Calculated properties

[r²SCAN+rVV10] K4AgAuP2 (space group C2/m): atomic volume = 27 A^3/atom
[r2SCAN] monoclinic K1 P2 S7 Y1 (space group P21/c): atomic volume = 24 A^3/atom